Calculated properties

[PBEsol] ruthenium beryllium germanide (Ru2Be3Ge) (P4/mmm, no. 123), (110) slab: workfunction = 4.82 eV
[r2SCAN] Y-Co-Ga compound Y4Co3Ga16 (P4/mmm, no. 123), (111) slab, non-spin-polarized: workfunction = 3.77 eV
[r2SCAN] platinum iridium selenide (Pt4IrSe4) (P2_1/c, no. 14), (10-2) slab: workfunction = 5.30 eV
[r2SCAN] L10 FeNi (P4/mmm, no. 123), (201) slab: workfunction = 4.45 eV
[r²SCAN+rVV10] In4GeTe5 (I4/m), (310) surface: workfunction = 4.46 eV
[r2SCAN] Na4Eu(CN2)3 (Im-3m), (100) surface: workfunction = 1.90 eV
[r2SCAN] lithium germanide (LiGe) (I4_1/amd, no. 141), (112) slab: workfunction = 3.53 eV
[r2SCAN] Y2Sc4SiS5 (C2/m), (10-1) surface: workfunction = 2.78 eV
[r2SCAN] hexagonal Ni3Sn, (11-20) slab, non-spin-polarized: workfunction = 4.27 eV
[r2SCAN] titanium molybdenum carbide (Ti2Mo2C3) (C2/m, no. 12), (201) slab: workfunction = 3.89 eV
[r2SCAN] tantalum nitride (Ta5N6) (P6_3/mcm, no. 193), (11-23) slab: workfunction = 3.82 eV
[r²SCAN+rVV10] ZrAu3 (Pmmn), (101) surface: workfunction = 4.98 eV
[r2SCAN] lithium rhodium germanide (LiRh3Ge6) (P-3m1, no. 164), (10-11) slab: workfunction = 4.22 eV
[r2SCAN] LiFeSi2 (Fm-3m), (210) surface, no spin: workfunction = 2.93 eV
[r2SCAN] uranium tungsten carbide (UW4C4) (I4/m, no. 87), (120) slab: workfunction = 3.98 eV
[r²SCAN+rVV10] Zr2Te3 (R-3), (2-1-16) surface: workfunction = 4.06 eV
[r2SCAN] AlB2-type YB2, (21-31) slab: workfunction = 2.92 eV
[r2SCAN] Pd-Cu-Zn compound Pd3CuZn5 (I4mm, no. 107), (110) slab: workfunction = 4.72 eV
[r2SCAN] Pd2AgZn (I4/mmm), (331) surface: workfunction = 4.44 eV
[r2SCAN] cobalt telluride (CoTe) (P4/nmm, no. 129), (001) slab: workfunction = 4.56 eV
[PBEsol] scandium zinc oxide (Sc3ZnO) (Pm-3m, no. 221), (111) slab: workfunction = 4.12 eV
[r²SCAN+rVV10] TiNbS (P4/nmm), (001) surface: workfunction = 4.43 eV
[r2SCAN] ZrO (Pm-3m), (310) surface: workfunction = 2.93 eV
[r2SCAN] Hf-Mo-Al compound Hf3MoAl2 (P-3m1, no. 164), (12-32) slab: workfunction = 3.77 eV